Computed values

[DFT-r2SCAN] ScCu4In (space group F-43m), (111) surface, ending in In over Cu and, on the other side, ending in 3 Cu over Sc: mean surface energy = 1.70 J/m², mean tensile surface stress averaged over directions = 1.5 N/m
[DFT-r2SCAN] Ta3Nb5 (space group P4/mmm), (100) surface, ending in TaNb3 over Ta2Nb2 and, on the other side, ending in Ta2Nb2 over TaNb3: mean surface energy = 2.52 J/m², mean tensile surface stress averaged over directions = 0.4 N/m
[DFT-r2SCAN] (10-11)-oriented Ti2In2N surface (space group R-3m), In termination above In and, on the other side, Ti termination above N: mean surface energy = 1.44 J/m², mean tensile surface stress averaged over directions = 1.2 N/m
[DFT-r2SCAN] (01-12)-oriented Mg2Ni3Si Laves phase surface, Mg termination above 2 Ni and, on the other side, NiSi termination above Mg: mean surface energy = 1.90 J/m², mean tensile surface stress averaged over directions = 1.5 N/m
[DFT-r2SCAN] (111)-oriented Sr3Sn2O7 surface (space group Cmcm), O termination above 2 Sr and, on the other side, O termination above Sr: mean surface energy = 1.19 J/m², filled surface states above valence top = 0.35 eV, empty surface states below conduction bottom = 0.64 eV, mean tensile surface stress averaged over directions = 0.5 N/m
[DFT-r2SCAN] (110)-oriented MgAl2SiN4 surface (space group I-42m), MgSiN2 termination above N and, on the other side, N termination above 2 Al: mean surface energy = 2.37 J/m², filled surface states above valence top = 0.60 eV, mean tensile surface stress averaged over directions = -0.4 N/m
[DFT-r2SCAN] (001)-oriented Li7Nb8O24 surface (space group P1), O termination above O, O and 2 Nb and, on the other side, LiO termination above O: mean surface energy = 1.03 J/m², filled surface states above valence top = 0.38 eV, mean tensile surface stress averaged over directions = 0.6 N/m
[DFT-r2SCAN] (001)-oriented La2Ni5B4 surface (space group C2/m), Ni termination above La and, on the other side, La termination above B: mean surface energy = 1.34 J/m², mean tensile surface stress averaged over directions = 1.8 N/m
[DFT-r2SCAN] (100)-oriented Y2Cr2Si2C surface (space group C2/m), Y termination above C and, on the other side, Si termination above Cr: mean surface energy = 1.99 J/m², mean tensile surface stress averaged over directions = 0.8 N/m
[DFT-r2SCAN] (101)-oriented YbMn4Al8 surface (space group I4/mmm), a half layer of Al termination above Al and Mn2Al2 and, on the other side, a half layer of Al termination above YbMn2Al2: mean surface energy = 1.57 J/m², mean tensile surface stress averaged over directions = 0.0 N/m
[DFT-r2SCAN] Sr2IrO4 (space group I4/mmm), (101) surface, ending in O over Sr and, on the other side, ending in Sr over O: mean surface energy = 1.22 J/m², mean tensile surface stress averaged over directions = 1.8 N/m
[r2SCAN+rVV10] (011)-oriented MnF5 surface (space group P21), F termination above F and F (remark: The electron affinity lies outside the usual range, so it may be wrong): mean surface energy = 0.12 J/m², mean tensile surface stress averaged over directions = -0.1 N/m
[r2SCAN+U] Sc7V9O24 (space group P1), (10-1) surface, ending in O over VO and, on the other side, ending in Sc over Sc2O5: mean surface energy = 1.45 J/m², mean tensile surface stress averaged over directions = 1.1 N/m
[DFT-r2SCAN] (111)-oriented Fe2AlO4 spinel surface, Fe termination above Al and, on the other side, Al termination above 4 O: mean surface energy = 1.90 J/m², mean tensile surface stress averaged over directions = -3.6 N/m
[DFT-r2SCAN] (100)-oriented Ba9Nb10O30 surface (space group P-1), a half layer of O termination above Ba2Nb2O2, 4 O, Ba2Nb2O2, 4 O and BaNb2O2: mean surface energy = 1.39 J/m², mean tensile surface stress averaged over directions = -0.6 N/m
[r2SCAN+U] (100)-oriented Na5MnO4 surface (space group Pmn21), NaMnO2 termination above Na and, on the other side, Na termination above Na and O: mean surface energy = 0.78 J/m², empty surface states below conduction bottom = 0.35 eV, mean tensile surface stress averaged over directions = 0.0 N/m
[DFT-r2SCAN] (110)-oriented Sc2CrB6 surface (space group Pbam), B termination above ScCrB and, on the other side, ScB termination above B: mean surface energy = 3.27 J/m², mean tensile surface stress averaged over directions = 1.3 N/m
[DFT-r2SCAN] (103)-oriented Mn3Ge5 surface (space group P-4n2), a half layer of Ge termination above Ge, Ge and Mn3Ge and, on the other side, a half layer of Ge termination above Ge and Ge: mean surface energy = 0.88 J/m², mean tensile surface stress averaged over directions = 0.3 N/m
[DFT-r2SCAN] (0001)-oriented NiMn2O6 surface (space group P-31m), Ni termination above 3 O and, on the other side, 3 O termination above 2 Mn: mean surface energy = 1.06 J/m², mean tensile surface stress averaged over directions = -1.1 N/m
[DFT-r2SCAN] Hg2Cd (space group I4/mmm), (101) surface, ending in Cd over Hg and, on the other side, ending in Hg over Hg: mean surface energy = 0.41 J/m², mean tensile surface stress averaged over directions = 0.3 N/m
[DFT-r2SCAN] (100)-oriented ordered Hf0.25Ti0.75N surface (space group Pm-3m), HfTiN2 termination above Ti2N2 and, on the other side, Ti2N2 termination above HfTiN2: mean surface energy = 1.51 J/m², mean tensile surface stress averaged over directions = 3.6 N/m
[DFT-r2SCAN] (101)-oriented Rh2TiAl surface (space group I4/mmm), a half layer of Rh termination above Ti and, on the other side, a half layer of Rh termination above Al: mean surface energy = 2.44 J/m², mean tensile surface stress averaged over directions = 2.4 N/m
[DFT-r2SCAN] CaCoNiSi2 (space group I-4m2), (001) surface, ending in Si over CoNi and, on the other side, ending in Ca over Si: mean surface energy = 1.41 J/m², mean tensile surface stress averaged over directions = 0.5 N/m
[DFT-r2SCAN] Ru3Sn7 (space group Im-3m), (110) surface, ending in Sn over Ru and, on the other side, ending in Ru over Sn: mean surface energy = 1.19 J/m², mean tensile surface stress averaged over directions = 0.9 N/m